| Crystal | Case | Functional | Remark | Result |
|---|---|---|---|---|
| Al(CH3)2Cl* decomposition to Al(CH3)2* + Cl* over Al/Rh-terminated RhAl(110) with 15.8 atoms/nm² of predeposited rhodium | slab area 1.01 × 10⁻¹⁴ cm² per cell | harmonic transition-state theory on rev-vdW-DF2 | this method missed its lab check on clean surfaces' barriers; may be too fast, as any rise to the separated fragments isn't counted | log10 of the reactive uptake coefficient per gas-surface collision at T = 300 °C 0.0 |
| clean Mo(110) | band of the symmetric Mo-F stretch of F bonded to three Mo (one mode per cell) at the reacting site before the step F* + SiMe3* → SiMe3F (earlier: SiMe3F dissociates at its bond to F), computational cell 1.1 nm² in area | DFT (PBEsol) | - | mean bond length ⟨r⟩ of the stretching bonds 2.175 angstrom |
| Mg- and W-codoped o-HfO2 (Pca2₁), Mg at 3.12% and W at 3.12% of the cation sublattice | σ = 0, Hf30MgWO64 SQS (one configuration), homogeneous P reversal through Pbcm, O anions traversing the metal planes | DFT (PBEsol) | not checked against measurements | polarisation switching barrier 163.8 meV per formula unit; ΔE(reversed − initial), same dopant site occupancy -0.7 meV per formula unit; Ps = ΔP/2 along the c axis 68.8 μC cm⁻² |
| gaseous NiH(dmamp) | name: (1-dimethylamino-2-methyl-2-propoxo)hydridonickel | B2GP-PLYP-D3(BJ)//ωB97X-D3(BJ) | the singlet is spin-contaminated, so the true gap may differ much | singlet–triplet splitting ΔEST (singlet minus triplet, no ZPE) 0.46 eV |
| reaction SiH2Cl2* → SiH2Cl* + Cl* on Si-terminated PtSi(011) (axes b < a < c) precovered with 4.4 PF3 per nm² | slab area 1.58 × 10⁻¹⁴ cm² per cell | RPBE//rev-vdW-DF2 | the layer has a lower arrangement that the search missed; the surface itself rearranges; the layer rearranges into a higher form than its reference, and a lower one may exist; the search may have missed a lower arrangement of the layer | ETS − EIS, with the adsorbed reactant as initial state 1.61 eV; Ea,app (from the gas-phase reactant) 1.71 eV; change in transition-state energy from the clean surface, with both energies relative to the gas 0.82 eV |
| the reaction SiH2I2* → SiHI2* + H* on Si-terminated Mo3Si(110) precovered with 5.9 I per nm² | 1.35 nm² cell | RPBE//rev-vdW-DF2 | the layer rearranges into a higher form than its reference, and a lower one may exist; any barrier to entering the layer is left out | Ea,app (from the gas-phase reactant) 2.30 eV |
| alpha-cristobalite SiO2 (101) surface carrying 4.9 × 10¹⁴ single silanols/cm² | band of the Si-O stretch of OH bonded to Si (2 modes per cell) at the reacting site after the step Hf-O-H* + SiH(NMe2)3 → Hf-O-SiH(NMe2)2* + HNMe2 (earlier: HfCl4 binds at O-H and loses Cl as HCl, then H2O replaces the grafted group's Cl with OH, releasing HCl (three times)), computational cell 1.6 nm² in area | r²SCAN+rVV10 | such values missed their lab check in r2SCAN+rVV10; the product may have lower forms | lowest harmonic frequency in the band 961 cm⁻¹; highest harmonic frequency in the band 974 cm⁻¹; ν̃_harm (E ⊥ surface) 963 cm⁻¹; harmonic frequency ω as probed by a surface-parallel IR field 971 cm⁻¹ |
| bare (110) surface of NiAl | ordered monolayer of the alkyne C20H38 (R-C≡CH → RCC* + ½ H2, R = octadecyl), molecular coverage 3.46 nm⁻², 2 per periodic cell | rev-vdW-DF2 | this kind of calculation missed its lab check; such tilts were far too large | average cant angle of the tails, measured from the surface normal 53 ° |